Rh2AgSi (rhodium silver silicide) in P4/mmm | r2SCAN meta-GGA | orbital-resolved DOS at EF for Rh 4d (eV⁻¹ per Rh atom) 0.66 | orbital-resolved DOS at EF for Ag 4d (eV⁻¹ per Ag atom) 0.092 | orbital-resolved DOS at EF for Si 3p (eV⁻¹ per Si atom) 0.15
H2PaSiTc in Cmcm | r2SCAN meta-GGA | orbital-resolved DOS at EF for Pa 6d (eV⁻¹ per Pa atom) 0.59 | orbital-resolved DOS at EF for Pa 5f (eV⁻¹ per Pa atom) 1.32 | orbital-resolved DOS at EF for Tc 4d (eV⁻¹ per Tc atom) 0.62 | orbital-resolved DOS at EF for Si 3p (eV⁻¹ per Si atom) 0.15 | orbital-resolved DOS at EF for H 1s (eV⁻¹ per H atom) 0.017
HfTaN (hafnium tantalum nitride) in P3m1 | r2SCAN meta-GGA | orbital-resolved DOS at EF for Hf 5d (eV⁻¹ per Hf atom) 0.25 | orbital-resolved DOS at EF for Ta 5d (eV⁻¹ per Ta atom) 0.29 | orbital-resolved DOS at EF for N 2p (eV⁻¹ per N atom) 0.044
UFeSi (uranium iron silicide) in Pnma | r2SCAN meta-GGA | orbital-resolved DOS at EF for U 6d (eV⁻¹ per U atom) 0.27 | orbital-resolved DOS at EF for U 5f (eV⁻¹ per U atom) 1.07 | orbital-resolved DOS at EF for Fe 3d (eV⁻¹ per Fe atom) 0.48 | orbital-resolved DOS at EF for Si 3p (eV⁻¹ per Si atom) 0.30
intermetallic CaPdZnAl in R3m | r2SCAN meta-GGA | orbital-resolved DOS at EF for Ca 3d (eV⁻¹ per Ca atom) 0.36 | orbital-resolved DOS at EF for Pd 4d (eV⁻¹ per Pd atom) 0.19 | orbital-resolved DOS at EF for Zn 3d (eV⁻¹ per Zn atom) 0.010 | orbital-resolved DOS at EF for Al 3p (eV⁻¹ per Al atom) 0.71
intermetallic CoIrAl2 in P4/mmm | r2SCAN meta-GGA | orbital-resolved DOS at EF for Co 3d (eV⁻¹ per Co atom) 0.32 | orbital-resolved DOS at EF for Ir 5d (eV⁻¹ per Ir atom) 0.14 | orbital-resolved DOS at EF for Al 3p (eV⁻¹ per Al atom) 0.096
Nb2RhIr3 in Cmmm | r2SCAN meta-GGA | orbital-resolved DOS at EF for Nb 4d (eV⁻¹ per Nb atom) 0.66 | orbital-resolved DOS at EF for Rh 4d (eV⁻¹ per Rh atom) 0.36 | orbital-resolved DOS at EF for Ir 5d (eV⁻¹ per Ir atom) 0.37
Ca8Rh3Pd2 in Cmmm | r2SCAN meta-GGA | orbital-resolved DOS at EF for Ca 3d (eV⁻¹ per Ca atom) 0.36 | orbital-resolved DOS at EF for Rh 4d (eV⁻¹ per Rh atom) 0.36 | orbital-resolved DOS at EF for Pd 4d (eV⁻¹ per Pd atom) 0.056
Ba4PuNb3O12 (barium plutonium niobium oxide) in Im-3m | r2SCAN+U | orbital-resolved DOS at EF for Ba 5d (eV⁻¹ per Ba atom) 0.029 | orbital-resolved DOS at EF for Pu 6d (eV⁻¹ per Pu atom) 0.17 | orbital-resolved DOS at EF for Pu 5f (eV⁻¹ per Pu atom) 0.11 | orbital-resolved DOS at EF for Nb 4d (eV⁻¹ per Nb atom) 0.69 | orbital-resolved DOS at EF for O 2p (eV⁻¹ per O atom) 0.028
intermetallic AuAl in P21/m | r2SCAN meta-GGA | orbital-resolved DOS at EF for Au 5d (eV⁻¹ per Au atom) 0.050 | orbital-resolved DOS at EF for Al 3p (eV⁻¹ per Al atom) 0.22
WNi2Rh6 in C2/m | r2SCAN meta-GGA | orbital-resolved DOS at EF for W 5d (eV⁻¹ per W atom) 0.39 | orbital-resolved DOS at EF for Ni 3d (eV⁻¹ per Ni atom) 1.09 | orbital-resolved DOS at EF for Rh 4d (eV⁻¹ per Rh atom) 0.99
CaYAl4 in F-43m | r2SCAN meta-GGA | orbital-resolved DOS at EF for Ca 3d (eV⁻¹ per Ca atom) 0.45 | orbital-resolved DOS at EF for Y 4d (eV⁻¹ per Y atom) 0.94 | orbital-resolved DOS at EF for Al 3p (eV⁻¹ per Al atom) 0.33